DFT results

LAK predicts that Zr2Si (I4/mcm) has a density of states within about 0.4 eV of the Fermi energy of 0.504 states/eV per atom. DFT-r2SCAN predicts that a (010)-oriented surface of CuSbSe (Pnma) (slab thickness = 10.2 Å) has an E_surf of 0.41 J/m². vdW-DF3-opt2 predicts that the neutral Al vacancy (VAl) (site 3 of 3) in Al3Ga2InP6 (P3m1) (48-atom host supercell, chemical potentials taken from the elemental phases) has an E_form of 4.46 eV. DFT-HSE06 gives neutral antisite P on the As sublattice (PAs) in ordered InP0.75As0.25 (P3m1) (32-site supercell) a computed largest eigenvalue gap in the neighborhood of the Fermi level of 1.154 eV and a computed HOMO-LUMO gap of 1.154 eV.